tetragonal BaSrAgSbO6 (I-4, No. 82) was studied in LAK (remark: doubtful: the cell and its end members may not have kept one structure), where its E_mix (ref. Ba2AgSbO6 and Sr2AgSbO6, both I4/m) equals 5.398 meV atom⁻¹.